Calculated properties

1. Si(100)-(2×1), with one Cl on each dimer atom, surface Si atom (bonded to 4 Si; 3.2 Å below the surface's top heavy atom; one of 8 alike): r2SCAN+rVV10 smallest bond length d(Si–Si) 2.35 Å, upper end of the Si–Si bond-length range 2.37 Å